| compound | space group | system | theory | remark | result |
|---|---|---|---|---|---|
| Cs5U2S4ICl8 | Immm | neutral Cl vacancy, site 8l at 0 0.24 0.14, Cl-rich | r²SCAN+rVV10 | - | unrelaxed E_form 3.62 eV |
| Ba2IrO5 | Pnma, #62 | (001) face, Ba termination above O | DFT-r2SCAN | - | isotropic surface stress f (tensile positive) 0.7 N/m |
| AsErPd | Pnma, #62 | isolated S solute atom | DFT-r2SCAN | it replaces As | E_sol at the solubility limit 1.49 eV; change in volume on solute incorporation -2.0 Å³ per solute atom |
| BLa6N3O6 | Cmcm, #63 | (100) face, BLa6N3O6 termination above BLa6N3O6 | DFT-r2SCAN | - | outward displacement of the outermost N atoms relative to the slab centre -0.25 angstrom; outward displacement of the outermost B atoms relative to the slab centre -0.12 angstrom |
| monoclinic O2Zr | P21/c, #14 | Si-on-Zr substitution (Si_Zr) | DD-RSH-CAM | further charges may be stable | charge-state transition level (-/2-) referenced to the VBM 5.55 eV; charge-state transition level (-/2-) under the CBM 0.73 eV |
| As3Ba2Ti | Cmcm, #63 | (110) face, Ba termination above As | r²SCAN+rVV10 | - | outward displacement of the outermost Ba atoms relative to the slab centre -0.17 angstrom |
| α-Si3Ta5 | I4/mcm, #140 | isolated Ga solute atom | DFT-r2SCAN | it replaces Si; with a chemical potential of -1.54 eV for the replaced atom | solution enthalpy referenced to the pure solute element -1.08 eV |
| ordered Hg0.5Cd0.5Te | Pmn21, #31 | (010) face, HgTe termination above HgTe, from the bulk band edges | r²SCAN+rVV10 | - | conduction band minimum below the vacuum level 4.88 eV |